Within HISS, a neutral Cd vacancy (V_Cd) (site 4 of 6) in Cd6STe5 in P3m1 (36-atom cell) (remark: doubtful) is found to have a net magnetic moment of the simulation cell (spin only) of 0.065 μ_B.